First-principles data

* α-cristobalite SiO2(101) with 4.9 single silanols per nm², N atom (in C6H15HfN2; bonded to 2 C and Hf; accepting an H bond from O) of the adsorbed product of the step O-Hf(NEtMe)3* → O-Hf(NEtMe)(NMeCHMe)* + HNEtMe (earlier: Hf(NEtMe)4 binds at O-H and loses NEtMe as HNEtMe), coverage 0.61 per nm²: PBEsol ΔSCF on r2SCAN+rVV10 geometries (remark: not checked against measurements; the product may have lower forms) N 1s core-level shift relative to N bonded to 2 C and one Hf in gas-phase Hf(NEtMe)4 0.39 eV